{"compound": "La2Mg (110) surface", "space_group": "P4/mmm, no. 123", "system": "7.9 Å thick film", "method": "HSEsol", "remark": "doubtful: it includes the strain energy of another functional's geometry", "surface energy γ [J/m^2]": 0.8}
{"compound": "Al4In2AsSb5", "space_group": "P1, no. 1", "system": "neutral aluminum vacancy defect (site 3 of 4), 24-atom supercell, referenced to the pure elements", "method": "r2SCAN", "remark": "doubtful", "formation energy E_f [eV]": 2.7}
{"compound": "NbCo6Al5", "space_group": "Cmmm", "system": "neutral Co vacancy (next to 6 Al, 6 Co and 2 Nb), 36-atom cell, from the pure elements", "method": "r2SCAN", "remark": "doubtful: it includes the strain energy of another functional's geometry", "formation energy E_f [eV]": 1.4}
{"compound": "Mo4W3Nb2 (10-10) surface", "space_group": "P-3m1, no. 164", "system": "7.7 Å thick film", "method": "HSE06", "calculated band gap [eV]": 0.0}
{"compound": "Mg2Ba3As4", "space_group": "C2/m, no. 12", "method": "r2SCAN", "smallest interatomic separation [Å]": 2.500}
{"compound": "PbMgCs2", "space_group": "Cmcm, no. 63", "system": "neutral interstitial helium, 32-atom supercell, referenced to the pure elements", "method": "r2SCAN+SOC", "remark": "doubtful: it includes the strain energy of another functional's geometry", "formation energy E_f [eV]": 0.5}
{"compound": "Co4Fe5", "space_group": "I4/mmm, no. 139", "method": "EAM (force field)", "remark": "without LO-TO splitting", "highest phonon wavenumber at q = 0 (without LO–TO splitting) [cm^-1]": 292}
{"compound": "Ga5N2P2Sb", "space_group": "Cm, no. 8", "system": "neutral gallium-on-nitrogen antisite (1-fold site), supercell of 30 atoms", "method": "LDA", "remark": "doubtful: a label or description may not fit the structure that was computed", "mean density of states in a window of roughly ±0.4 eV centred on EF [states/eV per atom]": 0.172}
{"compound": "Tl2Li3Br5 (010) surface", "space_group": "C2/m, no. 12", "system": "4.2 Å thick film", "method": "HSE06", "calculated band gap [eV]": 4.9}
{"compound": "ordered Cd0.2Zn0.8S", "space_group": "Cm, no. 8", "system": "neutral sulfur vacancy defect (site 2 of 5), 30-atom supercell, referenced to the pure elements", "method": "PBEsol", "formation energy E_f [eV]": 3.3}
{"compound": "ordered Al0.5In0.125Ga0.375N", "space_group": "Cm, no. 8", "method": "SevenNet-l3i5+D3(BJ) (machine-learned potential)", "average volume per atom [Å^3/atom]": 11}
{"compound": "Pt3Ag5", "space_group": "Cmmm", "method": "r2SCAN", "average volume per atom [Å^3/atom]": 16}
{"compound": "Pd6Pt2V", "space_group": "Fmmm, no. 69", "system": "substitutional copper impurity at the platinum site, substitution level 1/6", "method": "r2SCAN", "ΔE_sub [eV]": 0.0}
{"compound": "Ti3IrO", "space_group": "Cmcm", "system": "(110) surface, 8.6 Å film", "method": "HSE06", "mean density of states in a window of roughly ±0.4 eV centred on EF [states/eV per atom]": 0.427}
{"compound": "ordered In0.5Ga0.5As0.5Sb0.5", "space_group": "P2221, no. 17", "method": "PBEsol", "average volume per atom [Å^3/atom]": 28}
{"compound": "MnMgTe2", "space_group": "P-4m2, no. 115", "method": "CAM-B3LYP", "remark": "not the ground state", "calculated band gap [eV]": 4.8}